Calculated properties

Calculations on Sr3CaO4 (space group Pm-3m) with OFR2 yield a SrO–CaO mixing energy (Fm-3m endmembers as reference) of 36.36 meV atom⁻¹.